Computed values

[r2SCAN] PdZn₁₅ in P6̄m2, no. 187: elastic tensor component C11 = 156 GPa, elastic tensor component C12 = 71.2 GPa, elastic tensor component C13 = 82.2 GPa, elastic tensor component C33 = 163 GPa, elastic tensor component C44 = 63.7 GPa
[r²SCAN+rVV10] RbAuSeS₂ in C2/c, no. 15: ⟨V_Bader⟩(Rb) = 27.3 Å3, ⟨V_Bader⟩(Au) = 29.1 Å3, ⟨V_Bader⟩(Se) = 29.4 Å3, ⟨V_Bader⟩(S) = 25.8 Å3
[r2SCAN] anti-ThCr2Si2-type Er₂BiO₂ in I4/mmm, no. 139: reflectance at a wavelength of 450 nm = 15 %, reflectance at a wavelength of 550 nm = 51 %, reflectance at a wavelength of 633 nm = 66 %, reflectance at a wavelength of 650 nm = 67 %
[r²SCAN+rVV10] Ba₃Zn₂Bi₄ in C2/m, no. 12: mean Bader charge on barium atoms = 1.24 e, mean Bader charge on zinc atoms = 0.06 e, mean Bader charge on bismuth atoms = -0.96 e
[r²SCAN+rVV10] RuZnSb₆ in C2/m, no. 12: Fermi-level DOS projected onto Ru 4d orbitals (per eV per Ru atom) = 0.71, Fermi-level DOS projected onto Zn 3d orbitals (per eV per Zn atom) = 0.047, Fermi-level DOS projected onto Sb 5s orbitals (per eV per Sb atom) = 0.040, Fermi-level DOS projected onto Sb 5p orbitals (per eV per Sb atom) = 0.43
[r²SCAN+rVV10] Rb₃SmP₂S₈ in P2₁, no. 4: elastic tensor component C11 = 31.6 GPa, elastic tensor component C12 = 10.2 GPa, elastic tensor component C13 = 22.1 GPa, elastic tensor component C22 = 55.3 GPa, elastic tensor component C23 = 8.1 GPa, elastic tensor component C33 = 32.3 GPa
[r2SCAN] Ca₅Rh₂Ag₂ in Cmce, no. 64: absorption cross section per particle volume (C_abs/V) for a small sphere immersed in water, 400 to 700 nm = 24 μm²/μm³, absorption cross section per particle volume (C_abs/V) for a small sphere immersed in water, 700 to 1350 nm = 7.3 μm²/μm³
[HSE06] NaTm(SeO₄)₂ in P1̄, no. 2 (remark: 4f levels left out): calculated energy band gap = 5.63 eV
[r2SCAN] Ta₅NbRu₄ in C2/m, no. 12: CIELAB lightness L* = 82, CIELAB a* = 0.00, color parameter b* = 0.00, metric chroma C*_ab = 0.00
[r²SCAN+rVV10] CsCe₂Te₆ in Amm2, no. 38: formation energy = -1.23 eV/atom
[r2SCAN] Y₇Ru₂Bi₂ in Imm2, no. 44: d ln μ/d ln V of the magnetic moment μ = 0.13, bulk modulus under hydrostatic loading = 66.4 GPa
[r2SCAN] CrIr₄CuGa₂ in P4/mmm, no. 123: plasma frequency = 3.43 eV, RMS Fermi velocity = 4.52 ×10⁵ m/s, resistivity–mean free path product (ρλ) = 20.4 ×10⁻¹⁶ Ω m², lowest Drude plasma frequency = 3.32 eV, maximum plasma frequency = 3.49 eV, ρλ product along the best axis = 18.9 ×10⁻¹⁶ Ω m²
[HSE06] Rb₂VTeSe₂ in C2/m, no. 12: magnitude of the largest V magnetic moment within atomic spheres = 0.81 Bohr magnetons
[r2SCAN] V₇Ir in I4/mmm, no. 139: formation energy = -0.31 eV/atom
[r2SCAN] Mg2CuGa8 in P4/mmm: bulk modulus K = 64 GPa
[r2SCAN] Sc₂PdAl₃ in R3̄m, no. 166: unscreened Drude ħω_p = 4.50 eV, minimum unscreened plasma energy over polarizations = 4.37 eV, first (lowest) plasmon energy = 15.62 eV, Q_LSP (−ε′/ε″) at 633 nm = 0.44, α_s (opaque sample) = 39 %, visible light transmission (VLT) through a 10 nm film = 33 %
[r2SCAN] SnSi₂S₆ in C2/c, no. 15: elastic tensor component C11 = 50.7 GPa, elastic tensor component C12 = 18.9 GPa, elastic tensor component C13 = 15.3 GPa, elastic tensor component C22 = 35.4 GPa, elastic tensor component C23 = 18.9 GPa, elastic tensor component C33 = 44.7 GPa
[r²SCAN+rVV10] C₁₀H₁₀CuN₆O₆ in P1̄, no. 2: number of 3d electrons per copper atom in filled states = 9.3, mean energy of the filled copper 3d states measured from the valence band edge = -2.23 eV, number of 2p electrons per carbon atom in filled states = 2.6, mean energy of the filled carbon 2p states measured from the valence band edge = -5.30 eV, number of 2p electrons per oxygen atom in filled states = 4.5, mean energy of the filled oxygen 2p states measured from the valence band edge = -3.84 eV
[r²SCAN shifted to the HSE06 gap] Ba₃In₂(PO₄)₄ in P2₁/c, no. 14: refractive index extrapolated to infinite wavelength = 1.69, high-frequency dielectric constant ε_∞ = 2.86, 589 nm refractive index = 1.71, long-wavelength birefringence = 0.008, optical birefringence at 589 nm = 0.008, Abbe coefficient = 66
[r2SCAN] Ti12PtAl3 in P4/mmm: Fermi-level DOS projected onto Ti 3d orbitals (per eV per Ti atom) = 1.18, Fermi-level DOS projected onto Pt 5d orbitals (per eV per Pt atom) = 0.25, Fermi-level DOS projected onto Al 3p orbitals (per eV per Al atom) = 0.12
[r2SCAN] Hf₃Ru₃Ge₂Si in P6̄2m, no. 189: absorption cross section per particle volume (C_abs/V) for a small sphere immersed in water, 400 to 700 nm = 10 μm²/μm³, absorption cross section per particle volume (C_abs/V) for a small sphere immersed in water, 700 to 1350 nm = 4.9 μm²/μm³
[r2SCAN] ScCo4Sn2Ge4 in I-42m: magnetization M = 0.00 μ_B/atom
[r2SCAN] Cs₄RbPu₃O₁₂ in I4/mmm, no. 139: calculated min. direct gap = 0.65 eV, bandgap calculated with spin–orbit coupling (SOC) = 0.30 eV
[r2SCAN] Sc₂CoPtC in P4/mmm, no. 123: average spin moment per Co atom including induced moments = 1.26 Bohr magnetons